Within RPBE on rescaled rev-vdW-DF2 geometries, As in place of one Si atom 0.3 Å below the Si-terminated C49-TiSi2(021) surface (axes a < c < b) (remark: the same calculation in rev-vdW-DF2 missed its lab check on pure metals; the real surface would probably be partly covered by its own adatoms) is found to have a ΔE_sub (As from AsH₃(g) − 3/2 H₂(g), Si to Si(s)) of -1.30 eV and a segregation energy ΔE_seg referenced to a like site 5.1 Å beneath the surface (negative values favour this site) of -1.29 eV.
Within RPBE on rescaled rev-vdW-DF2 geometries, substitutional W at a site 4.4 Å below the Mo(110) surface (remark: the same calculation in rev-vdW-DF2 missed its lab check on pure metals) is found to have a W_Mo defect formation energy with chemical potentials from solid W and solid Mo of 0.00 eV.
Within BEEF-vdW on rescaled rev-vdW-DF2 geometries, the Ti_Ni defect at a site 4.0 Å under the (111) surface of ferromagnetically ordered Ni (remark: the same calculation in rev-vdW-DF2 missed its lab check on pure metals) is found to have a Ti-on-Ni substitutional formation energy E_form with chemical potentials from the elemental solids (Ni ferromagnetic) of -1.44 eV.
Within BEEF-vdW on rescaled rev-vdW-DF2 geometries, O in place of one Si atom in the top plane of the Ru/Si-terminated CsCl-type RuSi(110) surface (O relaxes off the site) (remark: the same calculation in rev-vdW-DF2 missed its lab check on pure metals; metastable, as the impurity lies lower away from the site) is found to have a ΔE for host + H₂O(g) → host with O replacing one Si + H₂(g) + Si(s) of 1.98 eV and a segregation energy ΔE_seg referenced to a like site 4.2 Å beneath the surface (negative values favour this site) of -1.64 eV.
Br-substituted ZrSi₂(021) (Si-terminated, one Si → Br, site depth 0.4 Å) (axes c < a < b) was studied in BEEF-vdW on rescaled rev-vdW-DF2 geometries (remark: the same calculation in rev-vdW-DF2 missed its lab check on pure metals), where its substitution energy of Br for Si (Br referenced to gas-phase HBr minus ½ H₂, Si to solid Si) equals -1.28 eV and its segregation energy ΔE_seg referenced to a like site 5.3 Å beneath the surface (negative values favour this site) equals -3.25 eV.
Within RPBE on rescaled rev-vdW-DF2 geometries, Cl_Si defect 4.5 Å beneath the Mo/Si-terminated tetragonal MoSi₂(110) surface (remark: the same calculation in rev-vdW-DF2 missed its lab check on pure metals) is found to have a substitution energy of Cl for Si (Cl referenced to gas-phase HCl minus ½ H₂, Si to solid Si) of 4.53 eV.
substitutional B at a site 3.1 Å below the W(100) surface (off-site relaxation of B) was studied in r2SCAN+rVV10 on rescaled rev-vdW-DF2 geometries (remark: the same calculation in rev-vdW-DF2 missed its lab check on pure metals), where its ΔE_sub (B from BH₃(g) − 3/2 H₂(g), W to W(s)) equals 1.57 eV and its segregation energy ΔE_seg referenced to a like site 4.6 Å beneath the surface (negative values favour this site) equals -0.66 eV.
Within BEEF-vdW on rescaled rev-vdW-DF2 geometries, N in place of one Al atom in the top plane of the Al-terminated γ-TiAl(110) surface (indices of the four-atom cell, N relaxes off the site) (remark: the same calculation in rev-vdW-DF2 missed its lab check on pure metals) is found to have a ΔE_sub (N from NH₃(g) − 3/2 H₂(g), Al to Al(s)) of 0.55 eV and a segregation energy ΔE_seg referenced to a like site 5.5 Å beneath the surface (negative values favour this site) of -0.54 eV.
Within RPBE on rescaled rev-vdW-DF2 geometries, B in place of one Ir atom 2.2 Å below the Ir(111) surface (B relaxes off the site) (remark: the same calculation in rev-vdW-DF2 missed its lab check on pure metals) is found to have a ΔE_sub (B from BH₃(g) − 3/2 H₂(g), Ir to Ir(s)) of -0.05 eV and a segregation energy ΔE_seg referenced to a like site 4.4 Å beneath the surface (negative values favour this site) of -0.77 eV.
Within BEEF-vdW on rescaled rev-vdW-DF2 geometries, C in place of one Si atom 4.5 Å below the Si-terminated CoSi2(111) surface (remark: the same calculation in rev-vdW-DF2 missed its lab check on pure metals; the thin clean slab is slightly more stable with its upper planes slid; a whole plane shifted sideways, so it may depend on the slab's size; in this small cell a structure with slid planes lies lower) is found to have a formation energy of substitutional C at the Si site with respect to CH₄(g) − 2 H₂(g) and Si(s) of 4.05 eV.
O in place of one Rh atom 2.2 Å below the Rh(111) surface (O relaxes off the site) was studied in rev-vdW-DF2 (remark: this method missed its lab check on pure metals), where its ΔE for host + H₂O(g) → host with O replacing one Rh + H₂(g) + Rh(s) equals 3.40 eV and its segregation energy ΔE_seg referenced to a like site 4.3 Å beneath the surface (negative values favour this site) equals -0.28 eV.
ruthenium replacing one host atom in the outermost plane of the copper (100) surface was studied in r2SCAN+rVV10 on rescaled rev-vdW-DF2 geometries (remark: the same calculation in rev-vdW-DF2 missed its lab check on pure metals), where its Ru_Cu defect formation energy with chemical potentials from solid Ru and solid Cu equals 1.75 eV and its segregation energy ΔE_seg referenced to a like site 5.4 Å beneath the surface (negative values favour this site) equals 0.76 eV.